Calculated properties

cubic CoSi2 (space group Fm-3m), free-standing (111) nanofilm (thickness 3.07 nm), 30-atomic-layer slab, both surfaces Si-terminated, unrelaxed spacing of 0.77 Å to the subsurface Co layer, T = 300 K, transport along [10-1] by RPBE on rescaled r2SCAN geometries (remark: not checked against measurements) => ballistic conductance per width G/W at -0.2 eV relative to the Fermi level 30.9 G₀/nm, ballistic conductance per width G/W at -0.1 eV relative to the Fermi level 30.2 G₀/nm, ballistic conductance per width G/W at +0.1 eV relative to the Fermi level 28.1 G₀/nm, ballistic conductance per width G/W at +0.2 eV relative to the Fermi level 25.7 G₀/nm
Rh (space group Fm-3m), free-standing 0.76 nm thick (100) film, 4 atomic layers, with 6.9 H atoms/nm² adsorbed in an ordered layer on the top face, 300 K, current along [011] by RPBE on rescaled r2SCAN geometries (remark: not checked against measurements; functionals differ widely on its moments) => ballistic conductance per width G/W at -0.2 eV relative to the Fermi level 15.8 G₀/nm, ballistic conductance per width G/W at -0.1 eV relative to the Fermi level 18.7 G₀/nm, ballistic conductance per width G/W at +0.1 eV relative to the Fermi level 13.2 G₀/nm, ballistic conductance per width G/W at +0.2 eV relative to the Fermi level 11.3 G₀/nm